Calculated properties

At the optB88-vdW level, zirconium disulphide in P63mc shows a calculated direct band gap of 1.400 eV.
At the MACE-MPA-0 (machine-learned potential) level, β-copper(II) diphosphate in C2/m shows an E_form of -1.75 eV atom⁻¹.
At the PBEsol level, O6Pb2SnTi in P4mm shows an orientationally averaged effective hole mass (harmonic average) of 0.577 m₀, a Voigt–Reuss–Hill shear modulus of 53.13 GPa, a modulus of elasticity (Hill average) of 139.0 GPa, a C11 of 264.5 GPa and a C12 of 82.43 GPa.
At the r²SCAN level, C2Co3Cu3Mg2 in P-4m2 (at 5 GPa) shows a DOS near E_F (about ±0.2 eV) of 0.529 states/eV per atom.
According to LAK, CHfNZr in R3m (remark: doubtful: it includes the strain energy of another functional's geometry) has an E_form of -1.47 eV atom⁻¹.
At the PBE+U level, Cs2F12MnNi3 in R-3m shows a maximum local spin moment of 3.080 μB.
At the PBE level, a 2D form of Cl6CrV shows a magnetic moment of 0.62 μB per atom.
At the GFN1-xTB (tight binding) level, AlAsGa5P5 in Cm (+0.5% biaxial strain in the (001) plane) shows an average volume per atom of 23.8 Å³/atom.
At the MACE-MPA-0 (machine-learned potential) level, MoSi8TiZr2 in Amm2 shows an average volume per atom of 15.5 Å³/atom.
According to SCAN, AsCu3P in P-6m2 has a DOS near E_F (about ±0.2 eV) of 0.732 states/eV per atom.
At the r²SCAN level, a 2D form of Sb2SeTe2 (+2.25% biaxial strain in its plane) (remark: doubtful) shows a VBM depth below vacuum of 5.75 eV.
According to r²SCAN, Al2B2BaO7 in R32 (remark: doubtful) has an orientationally averaged effective hole mass (harmonic average) of 4.670 m₀.